Calculated properties

## CaTiO3 perovskite with 1 Zn on Ti sites and 1 oxygen vacancy per 8 f.u., minimum-energy configuration among those sampled, fully optimized, P1 symmetry, a ≤ b ≤ c in pseudocubic notation, monodomain, clamped-cell response at 0 K
PBEsol results
remark: the same calculation in r2SCAN+rVV10 missed its lab check; the cell is polar, so this may be a frozen ferroelectric's response; r2SCAN+rVV10 overestimates undoped CaTiO3's permittivity
mean static permittivity: 146
static permittivity along a: 117
static permittivity along b: 179
static permittivity along c: 141

## the aqueous cleavage of the Si-Si bond of Si(SiH3)(OH)2-SiH3 (a cluster model of silicon) by water, 2 further explicit waters, in pure water, direct path with no adduct
DLPNO-CCSD(T)/CBS//B3LYP-D4 plus ωB97M-V/SMD solvation results
remark: this method missed its lab check; the change with temperature is unreliable; a lower path may exist
log10 of the Eyring rate per bond in s⁻¹ (80 °C, in pure water): -5.0
log10 of the Eyring rate per bond in s⁻¹ (160 °C, in pure water): -3.1

## thermal ALD process for Mo2N with a Mo(CO)6 dose, then a NH3 dose, on Mo/N-terminated β-Mo2N(001), doses: 10 Pa for 2 s then 100 Pa for 10 s, with 5 s purges
a mean-field microkinetic model on r2SCAN+rVV10//rev-vdW-DF2 (worse than guessing on published processes) results
remark: this model missed its lab check; the model lacks some of a nitride's states, so a lack of growth may be false; growth from the precursor alone may be false; the model has no sink for the precursor's carbon, so any that stays limits growth; saturation is unsure, as dense layers rebuild the surface; no growth of Mo2N, with solid C favoured; that may be false, as this functional puts deposition too far uphill
net Mo growth per cycle (100 °C): 0.00 atoms/nm²
net N growth per cycle (100 °C): 0.00 atoms/nm²
net Mo growth per cycle (200 °C): 0.00 atoms/nm²
net N growth per cycle (200 °C): 0.00 atoms/nm²

## grain boundary diffusion of Mg along the Σ5 (310)[001] symmetric tilt grain boundary in fcc Cu
PBEsol results
remark: the same calculation in r2SCAN missed its lab check
energy of the substitutional Mg above the most stable state of Mg there: 0.00 eV
energy of the pair of substitutional Mg and a vacancy on Cu sites above the most stable state of Mg there: 0.46 eV
energy of the Mg interstitial or interstitialcy above the most stable state of Mg there: 0.23 eV

## a-InGaZnO4 (cooling rate 3 K/ps), O atom (bonded to 2 In, 1 Ga and 1 Zn; 2.99 Å from the defect) at an O vacancy (charge +2; the missing O was bonded to 2 In and 1 Ga; nearest metals In at 2.0 Å, Ga at 2.1 Å, Ga at 2.5 Å, In at 2.7 Å and Ga at 3.3 Å)
HSE06 on r2SCAN geometries results
remark: such values missed their lab check; a learned potential made the glass
quadrupole coupling C_Q of ¹⁷O: -2.29 MHz

## monoclinic HfO2 in P21/c, Sr on Hf's site next to Ti on Hf's site, charge -1, spin 1/2, about C1 symmetry, nucleus: Ti with 6 O at 1.84 to 2.17 Å, part of the defect, 2.85 Å from the atom with the most spin
DD-PBE0 on HSE06 geometries results
remark: not checked against measurements; this charge is never the stable one
quadrupole coupling eQVzz/h of ⁴⁷Ti: -22.5 MHz

## amorphous gallium zinc oxide with an atomic Ga:Zn ratio of 1:1, Ga atom (bonded to 5 O; 3.86 Å from the defect) at an O vacancy (charge +2; the missing O was bonded to 2 Ga and 1 Zn; nearest metals Zn at 1.8 Å, Ga at 2.0 Å, Ga at 2.4 Å, Ga at 3.0 Å and Zn at 3.2 Å)
r2SCAN results
remark: not checked against measurements; a learned potential made the glass; without the cell's charged background, about 0.2 eV higher per unit of positive charge; with the core hole its sign may differ
initial-state Ga 1s binding-energy shift (relative to its element's mean in the defect-free film): 0.04 eV
initial-state Ga 1s binding-energy shift (relative to the same atom without the defect): -0.12 eV

## sphalerite zinc monoselenide, Sb dopant on a Se site (Sb_Se), -1 charge state, 1 × 10²⁰ defects per cm³, excluding phonon scattering by free carriers
HSE06 (partly with r2SCAN force constants) + T-matrix and Boltzmann transport results
remark: the same calculation in r2SCAN missed its lab check on dopants that give free carriers; the defect's scattering is probably a little low; the change in the bonds probably reaches beyond the atoms calculated
reduction of the lattice thermal conductivity at 300 K: 15 %
added thermal resistivity at 300 K: 9.8 m K/kW

## carborundum in P6_3mc, magnesium replacing silicon at the carbon-core 90° Shockley partial basal dislocation, 4H polytype, Burgers vector 1/3⟨1-100⟩, line along ⟨11-20⟩, glide plane (0001), core structure: glide set, with the single-period reconstruction, one defect per 12.3 Å of line
r2SCAN results
distance from Mg to its nearest atom (in the bulk, charge -2): 2.08 Å
Löwdin charge of Mg (in the bulk, charge -2): 1.58 e

## tetragonal rutile tin(IV) oxide, In–In defect pair (In_Sn–In_Sn), charge 0, spin 1, about Cs symmetry, nucleus: Sn with 6 O at 2.01 to 2.13 Å, 2.13 Å from the atom with the most spin
PBEsol on HSE06 geometries results
remark: not a gapped ground state in this method
net spin on the atom (in its Voronoi cell): -0.007 electrons

## uncovered TiN(100) substrate, one impact of a neutral 50 eV Ar atom, incident along the normal, aimed at a point 0.1 Å from the highest Ti atom, on a line that passes 0.10 Å from Ti 0.2 Å below the top and 0.10 Å from N 2.2 Å below the top, slab at 0 K
RPBE on r2SCAN geometries results
remark: not checked against measurements; one trajectory, not a mean
lasting energy change (of the relaxed slab and whatever left it, at rest, over the untouched slab and the free projectile): 11.27 eV

## O dangling bond attached through one Si back-bond near the SiO2/Si(110) interface, 5.7 Å into the amorphous SiO2 from interface 1, total charge 0, reaction: O-H + H′2 → O-H′ + HH′
r2SCAN+rVV10 + transition-state theory with a kT/h prefactor results
remark: one path at one site in one model; the same calculation in HSE06 missed its lab check
log10 of the zero-point-corrected forward rate per second (at 125 °C): -20.9
log10 of the zero-point-corrected forward rate per second (at 400 °C): -6.9
log10 of the zero-point-corrected reverse rate per second (at 125 °C): -21.0
log10 of the zero-point-corrected reverse rate per second (at 400 °C): -6.9